Simulation summary

PBEsol on HSE06 geometries predicts that the point defect V_Al in theta-Al₂O₃ (C2/m) (charge -1, spin 1, on the Al site with 4 O at a mean 1.77 Å, about C2h symmetry, nucleus: Al with 4 O at 1.74 to 1.81 Å, 3.36 Å from the atom with the most spin, mean of 4 alike) has an aluminum-27 nuclear quadrupole coupling eQV_zz/h of 7.42 MHz and a site spin magnetisation (Voronoi-cell integration) of 0.000 electrons.
DFT-HSE06 predicts that the point defect C_Al in AlN (charge +2, spin 1/2, about Cs symmetry, nucleus: Al with 4 N at 1.88 to 1.90 Å, 3.37 Å from the atom with the most spin) has an aluminum-27 nuclear quadrupole coupling eQV_zz/h of 1.81 MHz, a η of 0.09 and a site spin magnetisation (Voronoi-cell integration) of -0.001 electrons.